DFT results

GaAl3As4 [P-3m1] (-3.6% biaxial strain in the (11-20) plane, other dimensions held) was studied in PET-MAD-S 1.6 (machine-learned potential), where its energy relative to the unstrained cell equals 33.34 meV/atom and its mean in-plane stress, positive in tension equals -8.788 GPa.